DFT results

At the r2SCAN level, AlCuGe2N4 (Pc, No. 7) shows a rigidity modulus of 105 GPa and a Young modulus of 266 GPa.

At the r²SCAN+rVV10 level, lithium titanium chloride (Li2TiCl6) (R-3, No. 148) shows a compression modulus of 20 GPa.

According to r2SCAN, WMnB (Pnma) has a largest atomic magnetic moment of 1.92 μB, a J_s of 0.70 T, an absolute DOS spin polarization at E_F of 12 % and a FM stabilisation energy against the most favourable competing order of 64 meV per magnetic atom.

At the HSE06 level, ordered Hg0.5Cd1.5Ta2O7 (Pmna, No. 53) shows a V/N of 12.8 Å^3/atom.

At the r2SCAN level, barium hafnium oxide (Ba6Hf4O13) (P4/mmm, No. 123) shows a mass density of 7.47 g/cm^3, a formation energy ΔE_cp relative to the most competing phases of 20 meV/atom, an atomization energy per atom of 6.65 eV/atom and a N(E_F) of 0.04 per eV per atom.

According to DD-r²SCANH with spin-orbit coupling, HfGa2Ba4TeO12 (C2/m, No. 12) has a calculated bandgap energy of 3.84 eV.

At the r²SCAN+rVV10 level, Na2LiSn3N3 (P31m) shows an E_form of -0.25 eV/atom.

At the r2SCAN level, WAs2O7 (P21/c, No. 14) shows a V/N of 14.3 Å^3/atom.